DFT results

Crystal, Case, Theory, Remark, Bader effective charge of molybdenum in the ground state [e], "net Bader charge of the core-ionized molybdenum atom, core-hole charge included [e]"
Mo(110) slab with a p(2×1) array of O adatoms in threefold-coordinated hollows (½ monolayer), "surface Mo atom (bonded to O and 10 Mo, and to S of the adsorbate; 1.1 Å below the adsorbate-free surface's top heavy atom) beside reacted EtSH (split into C2H5S (on Mo) and H (on Mo)), adsorption density 0.89 nm⁻²", r²SCAN on r²SCAN+rVV10 geometries, other products may be lower, 0.54, 0.09